Computed values

According to PBEsol, antisite disorder in PtSi (Pnma) (long-range order parameter 0.76, where 1 is ordered and 0 random) (remark: the perfect host distorts too; the lattice partly rebuilt itself on relaxing; a cell changed shape, which a film might not allow) has a typical distance from Pt to the nearest Pt of 2.80 Å, a typical distance from Pt to the nearest Si of 2.39 Å and a typical distance from Si to the nearest Si of 2.69 Å.